1. Ir$_{3}$Si [I4/mcm, #140], dilute limit of Sr doping: r2SCAN (remark: it replaces Ir; with a chemical potential of 0.0 eV for the replaced atom) heat of solution from its element 2.92 eV
2. WC-type MoN [P-6m2], dilute Pt solute: r2SCAN (remark: it replaces Mo; with a chemical potential of 0.0 eV for the replaced atom) heat of solution from its element 2.73 eV
3. CaPdIn [Pnma], dilute Mn solute: r2SCAN (remark: it replaces In; with a chemical potential of -0.78 eV for the replaced atom) heat of solution from its element 0.30 eV
4. MnP-type NiSi [Pnma], dilute Co solute: r2SCAN (remark: it replaces Ni; with a chemical potential of -0.85 eV for the replaced atom) heat of solution from its element -0.83 eV
5. γ-TiAl, dilute limit of Ge doping: r2SCAN (remark: it replaces Al; with a chemical potential of -0.74 eV for the replaced atom) heat of solution from its element -0.98 eV
6. LaFe$_{9}$Si$_{4}$ [I4/mcm, #140], dilute limit of S doping: r2SCAN (remark: it replaces Si; with a chemical potential of -0.76 eV for the replaced atom) heat of solution from its element -0.44 eV
7. beta-Sn [I4$_{1}$/amd, #141], dilute limit of Sc doping: r2SCAN (remark: it replaces Sn) heat of solution from its element -0.48 eV, change of volume -3.2 Å³ per solute atom, strongest binding with a neighbouring vacancy 0.29 eV
8. Co$_{2}$FeAl [Fm$\bar{3}$m, #225], dilute limit of Rh doping: r2SCAN (remark: it replaces Co; with a chemical potential of -0.45 eV for the replaced atom) heat of solution from its element -1.10 eV
9. V2AlC MAX phase [P63/mmc], dilute Bi solute: r2SCAN (remark: it replaces Al; with a chemical potential of -0.67 eV for the replaced atom) heat of solution from its element 1.30 eV
10. Mo2N [I41/amd], dilute As solute: r2SCAN (remark: it replaces Mo; with a chemical potential of 0.0 eV for the replaced atom) heat of solution from its element 1.68 eV
11. SrRh2Ga2 [Fddd], dilute Al solute: r2SCAN (remark: it replaces Ga; with a chemical potential of -1.39 eV for the replaced atom) heat of solution from its element -1.50 eV
12. Sb$_{8}$Te$_{9}$ [R$\bar{3}$m, #166], dilute limit of Al doping: r2SCAN+rVV10 (remark: it replaces Sb; with a chemical potential of -0.02 eV for the replaced atom) heat of solution from its element -0.66 eV
13. SrAg4Sb2 [R-3m], dilute Al solute: r2SCAN (remark: it replaces Ag; with a chemical potential of 0.0 eV for the replaced atom) heat of solution from its element 0.53 eV
14. B2 ScAl, dilute limit of Co doping: r2SCAN (remark: it replaces Al; with a chemical potential of -0.76 eV for the replaced atom) heat of solution from its element -0.67 eV
15. cubic Laves phase LaNi$_{2}$, dilute limit of Sn doping: r2SCAN (remark: it replaces La; with a chemical potential of -0.23 eV for the replaced atom) heat of solution from its element -0.43 eV
16. CoRu [Pmma, #51], dilute limit of Sn doping: r2SCAN (remark: it replaces Ru; with a chemical potential of 0.0 eV for the replaced atom) heat of solution from its element 0.35 eV
17. η-carbide-type Ti$_{4}$Ni$_{2}$O, dilute limit of Sn doping: r2SCAN (remark: it replaces Ni; with a chemical potential of -0.94 eV for the replaced atom) heat of solution from its element -0.17 eV
18. YCuAl [P$\bar{6}$2m, #189], dilute limit of Mn doping: r2SCAN (remark: it replaces Al; with a chemical potential of -0.97 eV for the replaced atom) heat of solution from its element 0.08 eV
19. Sc$_{5}$Ge$_{3}$ [P6$_{3}$/mcm, #193], dilute limit of Ga doping: r2SCAN (remark: it replaces Ge; with a chemical potential of -2.45 eV for the replaced atom) heat of solution from its element -1.67 eV
20. V$_{2}$C [P$\bar{3}$m1, #164], dilute limit of Te doping: r2SCAN (remark: it replaces V; with a chemical potential of -0.28 eV for the replaced atom) heat of solution from its element 4.30 eV
21. TaPd [P4/nmm, #129], dilute limit of Mn doping: r2SCAN (remark: it replaces Ta; with a chemical potential of -0.13 eV for the replaced atom) heat of solution from its element 0.20 eV
22. inverse Heusler Fe$_{2}$CoGe, dilute limit of Ru doping: r2SCAN (remark: it replaces Fe; with a chemical potential of -0.1 eV for the replaced atom) heat of solution from its element -0.51 eV
23. epsilon-AuSn$_{2}$, dilute limit of Mn doping: r2SCAN (remark: it replaces Au; with a chemical potential of -0.29 eV for the replaced atom) heat of solution from its element 0.43 eV
24. Ti$_{7}$SiN$_{8}$ [Fm$\bar{3}$m, #225], dilute limit of Ba doping: r2SCAN (remark: it replaces Ti; with a chemical potential of -1.64 eV for the replaced atom) heat of solution from its element 2.85 eV